Simulation summary

Within rev-vdW-DF2//r2SCAN+rVV10, the reaction triazole → C2H2N3* + H* (by N-H scission; triazole = 1,2,4-triazole) on amorphous Al2O3 with 7.2 OH per nm² (1.11 nm² cell) (remark: r2SCAN+rVV10 missed its lab check on barriers; one patch of a glass that a learned potential made; other bonds change too; the slab has a lower form) is found to have a transition-state energy relative to the separated reactants of -0.62 eV.

Within detailed balance with unit sticking on r2SCAN+rVV10//rev-vdW-DF2, atomic F adsorbed on Si-terminated hexagonal MoSi2(10-11) (remark: the same calculation in rev-vdW-DF2 missed its lab check on binding energies) is found to have a log10 of the rate constant for desorption in s⁻¹ at 200 °C of -38.3, a log10 of the rate constant for desorption in s⁻¹ at 300 °C of -29.1 and a log10 of the rate constant for desorption in s⁻¹ at 400 °C of -22.6.